Mg8Ir2In intermetallic (space group Cm, monoclinic) by r²SCAN -> ħω_p 4.00 eV, RMS Fermi velocity 5.81 ×10⁵ m/s, interconnect figure of merit ρλ 18.9 ×10⁻¹⁶ Ω m², minimum plasma frequency 3.59 eV, plasma frequency along the direction where it is highest 4.40 eV, ρλ along the most favorable axis 15.5 ×10⁻¹⁶ Ω m²
strontium nickel germanide Sr2Ni2Ge (space group C2/c, monoclinic) by r²SCAN -> D(EF) 0.62 per eV per atom
magnesium indium selenide (space group I-42m, tetragonal) by r2SCAN + SOC -> ΔSO 0.36 eV, valence-band spin splitting 0.00 meV, spin-splitting parameter α of the valence band 0.07 eV Å, conduction band spin-splitting energy 0.00 meV, spin-splitting coefficient αCB 0.07 eV Å
ZrFe intermetallic (space group Cmcm, orthorhombic) by r²SCAN -> principal component of the electric field gradient at the zirconium site 2.39 ×10²¹ V/m², EFG asymmetry parameter η at the Zr site 0.18, absolute value of the nuclear quadrupole coupling constant of zirconium 10.2 MHz, highest ν_NQR(Zr) 3.04 MHz, principal component of the electric field gradient at the iron site 6.15 ×10²¹ V/m², EFG asymmetry parameter η at the Fe site 0.41
yttrium pentaphosphate (space group C2/c, monoclinic) by r²SCAN -> formation energy -2.5 eV per atom
gudmundite (FeSSb) by r²SCAN -> slope of Eg versus pressure 9.1 meV/GPa, calculated V(dE_g/dV) -1.17 eV, calculated volume deformation potential of the minimum direct band gap -1.19 eV, bulk modulus of elasticity 128 GPa
silver gold iodide Ag3AuI8 (space group C2/m, monoclinic) by r2SCAN+rVV10 -> avg. Bader vol. (Ag) 20.2 Å^3, avg. Bader vol. (Au) 22.6 Å^3, avg. Bader vol. (I) 40.7 Å^3
Sc2Zr4Al3N3 (space group C2/c) by r²SCAN -> avg. Bader vol. (Sc) 10.7 Å^3, avg. Bader vol. (Zr) 14.8 Å^3, avg. Bader vol. (Al) 25.7 Å^3, avg. Bader vol. (N) 12.9 Å^3
CaNiSi (space group P4/nmm) by r²SCAN -> formation energy -0.6 eV per atom
calcium copper phosphide CaCu4P3 (space group P4/mmm, tetragonal) by r²SCAN -> ħω_p 4.22 eV, RMS Fermi velocity 6.08 ×10⁵ m/s, interconnect figure of merit ρλ 17.9 ×10⁻¹⁶ Ω m², minimum plasma frequency 4.12 eV, plasma frequency along the direction where it is highest 4.41 eV, ρλ along the most favorable axis 16.1 ×10⁻¹⁶ Ω m²
CdMg2S2Se (space group Cmc21, orthorhombic) by r2SCAN+rVV10 -> elastic stiffness C11 84.0 GPa, elastic stiffness C12 49.1 GPa, elastic stiffness C13 42.3 GPa, elastic stiffness C22 83.0 GPa, elastic stiffness C23 42.1 GPa, elastic stiffness C33 88.3 GPa
Sc2Zr intermetallic (space group R32, rhombohedral) by r²SCAN -> ε2^inter(0.5 eV) 53, ε2^inter(0.75 eV) 42, ε2^inter(1 eV) 25, ε2^inter(1.25 eV) 24, ε2^inter(1.5 eV) 23, ε2^inter(2 eV) 24